First-principles data

CaBiSe3 (space group C2/m, no. 12), on the lattice of BaBiSe3
functional: DFT-HSE06
computed smallest direct gap: 1.679 eV

FeNi7 (space group Fm-3m, no. 225), on the lattice of FePd7
functional: EAM (force field)
lowest optical phonon at the zone centre (negative if imaginary): 46.54 cm⁻¹

Na3SrCa2AsSb2 (space group Amm2, no. 38)
functional: DFT-HSE06
density: 3.600 g/cm³
mean distance to the nearest neighbour: 3.073 Å
lattice constant a: 4.660 Å
lattice constant b: 13.91 Å
lattice constant c: 7.901 Å
mean distance from Sr to its 11 nearest neighbours: 3.537 Å

TiNbMo4 (space group F-43m, no. 216)
functional: DFT-PBEsol
remark: without LO-TO splitting
highest zone-center phonon: 373 cm-1

K2OsO2BrCl3 (space group Fmm2)
functional: DFT-HSE06
volume: 26.0 Å³/atom

cubic spinel zinc indate
functional: r²SCAN+D4
mean electronic relative permittivity: 4.202
long-wavelength refractive index (mean over directions): 2.050
birefringence (extraordinary less ordinary index): 0.000

In2Ti2O7 (space group C2/m, no. 12)
functional: MACE-MPA-0 (machine-learned potential)
lowest optical phonon at the zone centre (negative if imaginary): 105.3 cm⁻¹

CoNiCu (space group P4mm)
functional: HISS
computed band gap: 0.00 eV